Calculated properties

1. LaPt3Al2 [P6/mmm, no. 191], aluminum-site lead, substituted fraction x = 1/12: HSE06 substitution energy 2.58 eV